Calculated properties

Task: estimate the r2SCAN meta-GGA result for a neutral As-on-Rh antisite (12-fold site) in SrRh6As4 (P-6m2) (33-atom cell).
Answer: mean outward shift of the defect site's first shell of neighbours 0.037 Å and largest shift of a host atom 0.176 Å

Task: estimate the r2SCAN+D3(BJ) result for neutral molybdenum on the tungsten site (Mo_W) (site 2 of 2) in TaW2MoS8 (Cm) (calculated in a cell of 24 atoms).
Answer: mean outward shift of the defect site's first shell of neighbours 0.003 Å and largest shift of a host atom 0.008 Å

Task: estimate the r2SCAN meta-GGA result for a neutral missing ruthenium atom (V_Ru) (next to 4 Al, 3 Ta and 1 Ti) in Ti2TaRu6Al3 (P-3m1) (calculated in a cell of 36 atoms).
Answer: mean outward shift of the defect site's first shell of neighbours -0.022 Å and largest shift of a host atom 0.066 Å

Task: estimate the r2SCAN meta-GGA result for a neutral missing magnesium atom (V_Mg) in Mg2Cd3ZnTe6 (P-4m2) (calculated in a cell of 24 atoms).
Answer: mean outward shift of the defect site's first shell of neighbours -0.091 Å and largest shift of a host atom 0.110 Å